Simulation summary

We ran RPBE on wurtzite ZnS (space group P63mc) (started as wurtzite) (remark: doubtful: it includes the strain energy of another functional's geometry) and found that its total energy with respect to the P63mc structure (form 1) is 1.56 meV atom⁻¹. We ran LDA on 2H-SiC (hexagonal wurtzite as starting point) (remark: doubtful: it includes the strain energy of another functional's geometry) and found that its total energy with respect to the P63mc structure (form 1) is 3.41 meV atom⁻¹.